Computed values

rev-vdW-DF2//r²SCAN+rVV10 run on amorphous SiO2 with 4.1 OH per nm², MoO2Cl2 adsorbed on a full inhibitor layer of 2,2,6,6-tetramethyl-3,5-heptanedione (enol) (bound by Hthd + OH* → C11H19O2* + H2O; 1.4 per nm²), 1.45 nm² cell (remark: not checked against measurements; one patch of a glass that a learned potential made; the reference layer relaxed to a lower form; the slab has a lower form) finished: molecular E_ads, negative for exothermic adsorption = -0.42 eV
ωB97M-V//r²SCAN+rVV10 run on NH2/NH-terminated amorphous Si3N4 (4.3 NH2/nm², 4.3 NH/nm²), butylsilane adsorbed, 1.16 nm² supercell (remark: not checked against measurements; one patch of a glass that a learned potential made; the slab has a lower form) finished: molecular E_ads, negative for exothermic adsorption = -0.77 eV